crystal, system, functional, remark, shortest Al-O bond distance [Å], longest Al–O bond [Å], Al–C bond length to the adsorbate [Å]
clean α-Al2O3(0001), "surface Al atom (bonded to 3 O, and to C of the adsorbate; 0.6 Å above the adsorbate-free surface's top heavy atom) beside reacted ZnMe2 (split into CH3Zn (on O) and CH3 (on Al)), adsorbate coverage of 0.73 per nm²", r2SCAN+rVV10, other products may be lower, 1.75, 1.84, 1.96